Compound  Space group  Method  Total magnetic moment per atom [μ_B/atom]
MnCo2Sn3  Cmmm  r2SCAN meta-GGA  0.00